Calculated properties

At the DFT (r2SCAN) level, a free-standing (110) slab, 1.78 nm thick, of molybdenum (Im-3m, no. 229) (slab of 8 atomic layers, ordered F adlayer (7.1 atoms/nm²) on the top surface, 300 K, transport along [001]) (remark: not checked against measurements) shows a ballistic conductance per width of 24.1 G₀/nm, a ballistic conductance per cross-sectional area of 1.05 ×10¹⁵ S/m², a ratio to the bulk's ballistic conductance per area of 0.850, a ratio to the bulk's conductivity (at the same constant relaxation time) of 0.669 and a ratio to the clean film's ballistic conductance (along the same crystal direction) of 0.780.
At the RPBE on rescaled r²SCAN geometries level, a free-standing (110) slab, 2.29 nm thick, of elemental rhodium (Fm-3m, no. 225) (17 atomic layers thick, [001] transport direction, T = 300 K) (remark: not checked against measurements; functionals differ widely on its moments) shows a ballistic conductance per width of 44.9 G₀/nm, a ballistic conductance per cross-sectional area of 1.50 ×10¹⁵ S/m², a ratio to the bulk's ballistic conductance per area of 0.645 and a ratio to the bulk's conductivity (at the same constant relaxation time) of 0.402.